Calculations on a surface Ir atom (bonded to 9 Ir, and to S of the adsorbate; 1.1 Å below the adsorbate-free surface's top heavy atom) beside intact adsorbed BuSH on Ir(111) with a quarter monolayer of O adsorbed at fcc hollows in a (2×2) pattern (surface coverage 0.98 nm⁻²) with r²SCAN on r²SCAN+rVV10 geometries yield a Bader charge of Ir (ground state) of 0.00 e and a Bader charge of Ir (with the core hole, counting its charge) of -0.15 e.

Calculations on the etch step (*C)3SiH + CF3(g) → (*C)3Si• + CHF3(g) (CF3• taking H) on 4H-SiC(0001) surface with each topmost Si atom terminated by one H atom (0.98 nm² surface cell) with HSE06-D3(BJ)//r²SCAN+rVV10 with a ωB97M-V cluster correction (remark: not checked against measurements; on the hexagonally stacked one of this polytype's two terraces) yield an adsorption energy before reaction (negative if bound) of -0.15 eV, a reaction energy (from the separated reactants to the separated products) of -0.66 eV, a reaction energy (from the separated reactants to the adsorbed products, before desorption) of -0.78 eV and a desorption energy of the gaseous product of 0.12 eV.